| formula | space group | system | method | result |
|---|---|---|---|---|
| rhombohedral Sc$_2$MnTiO$_6$ | R3, no. 146 | copper atom occupying a manganese lattice site, site fraction 1/4 | DFT (r2SCAN) | lattice constant a 5.236 Å; lattice constant c 14.12 Å; mean distance from the doped site to its 3 nearest neighbours 1.941 Å; change in volume per atom -0.524 % |
| trigonal InSb | P3m1, no. 156 | tin atom occupying an antimony lattice site, site fraction 1/18 | DFT (r2SCAN) | lattice constant a 4.620 Å; lattice constant c 7.609 Å; mean distance from the doped site to its 4 nearest neighbours 2.787 Å; change in volume per atom -0.110 % |
| tetragonal Zr$_2$InAl | P4/mmm, no. 123 | silicon atom occupying an aluminum lattice site, site fraction 1/8 | DFT (r2SCAN) | lattice constant a 3.074 Å; lattice constant c 8.657 Å; mean distance from the doped site to its 12 nearest neighbours 2.987 Å; change in volume per atom -0.588 % |
| tetragonal La$_5$In$_2$As | I4/mcm, no. 140 | tin atom occupying an arsenic lattice site, site fraction 1/4 | DFT (r2SCAN) | lattice constant a 8.813 Å; lattice constant c 12.88 Å; mean distance from the doped site to its 10 nearest neighbours 3.483 Å; change in volume per atom 1.511 % |
| Ga$_6$Te$_5$Se | - | mercury atom occupying a gallium lattice site (site 2 of 6) in a sheet, site fraction 1/18 | DFT (r2SCAN) | lattice constant a 4.079 Å; lattice constant b 23.57 Å; height between the outermost atoms 5.259 Å; mean distance from the doped site to its 4 nearest neighbours 2.724 Å; change in area per atom 1.498 % |
| orthorhombic InCu$_3$O$_2$ | Ibam, no. 72 | - | DFT (r2SCAN) | lattice constant a 7.017 Å; lattice constant b 8.732 Å; lattice constant c 5.900 Å |
| orthorhombic Ba$_2$Pt$_3$CuGe$_4$ | C222, no. 21 | aluminum atom occupying a platinum lattice site (4-fold site), site fraction 1/9 | DFT (r2SCAN) | lattice constant a 6.370 Å; lattice constant b 6.343 Å; lattice constant c 10.29 Å; mean distance from the doped site to its 4 nearest neighbours 2.622 Å; change in volume per atom 0.548 % |
| orthorhombic CaScNi$_2$Al$_4$ | Amm2, no. 38 | cadmium atom occupying a calcium lattice site, site fraction 1/4 | DFT (r2SCAN) | lattice constant a 6.873 Å; lattice constant b 3.997 Å; lattice constant c 9.680 Å; mean distance from the doped site to its 13 nearest neighbours 3.016 Å; change in volume per atom -1.862 % |